Calculated properties

According to PBEsol on HSE06 geometries, a Cl–N defect pair (ClO–NO) in monoclinic zirconia (charge -1, spin 1/2, on the O site with 4 Zr at a mean 2.21 Å and the O site with 3 Zr at a mean 2.09 Å, about C1 symmetry, nucleus: Zr with 7 O at 2.06 to 2.30 Å, 5.56 Å from the atom with the most spin) (remark: hardly checked against measurements for such a metal; much of the isotropic part may be the PAW potential's error; the isotropic part is numerically unsure by about 3 MHz; the orbital term is left out, and may be large; the isotropic part lacks core polarization) has an isotropic ⁹¹Zr hyperfine coupling a of -6.26 MHz.